Simulation summary

Sn4CuIr (space group I4/mcm, #140) by r2SCAN meta-GGA => mean atomic volume 20.4 Å^3/atom
Sr2Pt4ZnIn3 (space group P-4m2) by r2SCAN meta-GGA => mean atomic volume 22.6 Å^3/atom
Er2PmK3Te6 (space group C2/m, #12) by r2SCAN+rVV10 => mean atomic volume 35.0 Å^3/atom
MnCoS4 (space group P21/c, #14) by r2SCAN meta-GGA => mean atomic volume 16.7 Å^3/atom
C26H28CdN4O8 (space group P-1, #2) by r2SCAN+rVV10 => mean atomic volume 9.3 Å^3/atom
CdBa3Si2O8 (space group P-3m1, #164) by r2SCAN meta-GGA => mean atomic volume 15.0 Å^3/atom
Sc2InIO8 (space group Cmmm) by r2SCAN meta-GGA => mean atomic volume 12.1 Å^3/atom
Au8Pd6Mg (space group R-3, #148) by r2SCAN meta-GGA => mean atomic volume 16.7 Å^3/atom
N2H7GaF4 (space group C2/m, #12) by r2SCAN+rVV10 => mean atomic volume 7.8 Å^3/atom
V2Tl5Cl12 (space group P-1, #2) by r2SCAN+U+rVV10 => mean atomic volume 29.8 Å^3/atom
CaLa3Fe4O12 (space group Pm) by r2SCAN+U => mean atomic volume 11.9 Å^3/atom
Al5Sr4Ge6 (space group Cmc21, #36) by r2SCAN meta-GGA => mean atomic volume 23.8 Å^3/atom